Computed values

- RhPdZnIn intermetallic (F-43m): r2SCAN+rVV10 D_calc 10.71 g/cm³, formation energy with respect to competing phases 37 meV per atom, cohesive energy 4.18 eV/atom, density of states at the Fermi level 0.53 per eV per atom
- cesium potassium magnesium bromide CsK3MgBr6 (R-3c): r2SCAN+rVV10 D_calc 3.37 g/cm³, formation energy with respect to competing phases 41 meV per atom, cohesive energy 3.20 eV/atom
- barium copper selenide BaCu4Se3 (P4/mmm): r2SCAN meta-GGA D_calc 6.70 g/cm³, formation energy with respect to competing phases 67 meV per atom, cohesive energy 3.80 eV/atom
- CrTi2N3 (P4/nmm): r2SCAN meta-GGA D_calc 5.65 g/cm³, formation energy with respect to competing phases 19 meV per atom, cohesive energy 6.10 eV/atom, density of states at the Fermi level 0.35 per eV per atom
- Sm18Si4As17 (P3m1): r2SCAN meta-GGA D_calc 6.84 g/cm³, formation energy with respect to competing phases 26 meV per atom, density of states at the Fermi level 0.11 per eV per atom
- Sr4La5In5Ta2O24 (P-1): r2SCAN meta-GGA D_calc 6.89 g/cm³, formation energy with respect to competing phases 36 meV per atom
- Mg2ZnTeO6 (Pna21): r2SCAN+rVV10 D_calc 5.13 g/cm³, formation energy with respect to competing phases 5 meV per atom, cohesive energy 4.59 eV/atom
- lithium gold niobium oxide Li59AuNb12O60 (P2/m): r2SCAN meta-GGA D_calc 3.45 g/cm³, formation energy with respect to competing phases 26 meV per atom, cohesive energy 5.01 eV/atom
- iridium silicide IrSi2 (P4/mbm): r2SCAN meta-GGA D_calc 9.15 g/cm³, formation energy with respect to competing phases 71 meV per atom, cohesive energy 6.01 eV/atom, density of states at the Fermi level 0.26 per eV per atom
- La6SiTe5 (P-3m1): r2SCAN+D4 D_calc 6.20 g/cm³, formation energy with respect to competing phases 39 meV per atom, density of states at the Fermi level 0.53 per eV per atom
- Mn11Ge8 (Pnma): r2SCAN meta-GGA D_calc 7.35 g/cm³, formation energy with respect to competing phases 27 meV per atom, cohesive energy 3.66 eV/atom, density of states at the Fermi level 0.45 per eV per atom; vs experimental value: density 7.38 g/cm³ (orthorhombic)
- magnesium ruthenium chloride Mg2RuCl6 (C2/m): r2SCAN+rVV10 D_calc 3.15 g/cm³, cohesive energy 3.69 eV/atom
- tantalum oxide TaO (C2/m): r2SCAN meta-GGA D_calc 13.78 g/cm³, formation energy with respect to competing phases 259 meV per atom, cohesive energy 7.33 eV/atom, density of states at the Fermi level 0.12 per eV per atom
- cobalt manganese oxide CoMn2O6 (P42/mnm): r2SCAN+U D_calc 5.42 g/cm³
- titanium rhenium osmium silicide Ti8Re2Os7Si2 (I4/mmm): r2SCAN meta-GGA D_calc 13.02 g/cm³, formation energy with respect to competing phases 14 meV per atom, cohesive energy 7.01 eV/atom, density of states at the Fermi level 0.13 per eV per atom
- calcium hafnium titanium oxide Ca2HfTiO6 (P21/c): r2SCAN meta-GGA D_calc 5.60 g/cm³
- sodium silver titanium chloride Na2AgTiCl6 (P-31c): r2SCAN meta-GGA D_calc 2.81 g/cm³, formation energy with respect to competing phases 36 meV per atom, cohesive energy 3.47 eV/atom
- TiMn6Ge6 (P6/mmm): r2SCAN meta-GGA D_calc 7.47 g/cm³, formation energy with respect to competing phases 31 meV per atom, cohesive energy 3.86 eV/atom, density of states at the Fermi level 0.30 per eV per atom
- KNa3GeNb2TeO12 (C2/m): DFT (PBEsol) D_calc 4.23 g/cm³, formation energy with respect to competing phases 90 meV per atom
- hafnium zirconium germanide HfZrGe (P4/mbm): r2SCAN meta-GGA D_calc 9.66 g/cm³, formation energy with respect to competing phases 6 meV per atom, cohesive energy 6.07 eV/atom, density of states at the Fermi level 0.46 per eV per atom
- KTh2Te2Se (P-3m1): r2SCAN meta-GGA D_calc 7.02 g/cm³, formation energy with respect to competing phases -32 meV per atom, cohesive energy 4.87 eV/atom, density of states at the Fermi level 0.47 per eV per atom
- Cr2Ti6N8Te (Cmmm): r2SCAN meta-GGA D_calc 5.09 g/cm³, formation energy with respect to competing phases 160 meV per atom, cohesive energy 5.87 eV/atom, density of states at the Fermi level 0.40 per eV per atom
- Sc6Nb21C26 (Fm-3m): DFT-LDA D_calc 7.11 g/cm³, formation energy with respect to competing phases 13 meV per atom, density of states at the Fermi level 0.32 per eV per atom
- Lu2Co(SeO4)2(TeO3)2 (P-1): r2SCAN+U D_calc 5.60 g/cm³, formation energy with respect to competing phases 31 meV per atom
- Zn16Ge15Sb32Te (P-4): HSEsol D_calc 5.65 g/cm³, formation energy with respect to competing phases 57 meV per atom
- Sn3GeSe4 (P21), no spin: r2SCAN+rVV10 D_calc 5.85 g/cm³, cohesive energy 3.54 eV/atom
- Zr10Ni4Pt6In6Sb3Te (P1): r2SCAN meta-GGA D_calc 9.35 g/cm³, formation energy with respect to competing phases 17 meV per atom, cohesive energy 5.35 eV/atom, density of states at the Fermi level 0.38 per eV per atom
- CsBaTa3Ru8In2Sn5 (Pmmm): r2SCAN+rVV10 D_calc 8.85 g/cm³, formation energy with respect to competing phases 86 meV per atom, cohesive energy 5.54 eV/atom, density of states at the Fermi level 0.27 per eV per atom
- InGaTe2 (P2/m): r2SCAN+rVV10 D_calc 5.35 g/cm³, formation energy with respect to competing phases 21 meV per atom, cohesive energy 3.06 eV/atom
- nickel silver germanide Ni48Ag13Ge18 (P-3): r2SCAN meta-GGA D_calc 9.45 g/cm³, formation energy with respect to competing phases 52 meV per atom, cohesive energy 4.34 eV/atom, density of states at the Fermi level 0.50 per eV per atom
- lithium mercury cadmium sulfide Li8HgCd3S8 (Cmm2): r2SCAN+rVV10 D_calc 3.67 g/cm³, formation energy with respect to competing phases 34 meV per atom, cohesive energy 3.25 eV/atom
- Nb2Mn2FeAl intermetallic (Cmcm): r2SCAN meta-GGA D_calc 7.41 g/cm³, formation energy with respect to competing phases 23 meV per atom, cohesive energy 4.77 eV/atom, density of states at the Fermi level 0.76 per eV per atom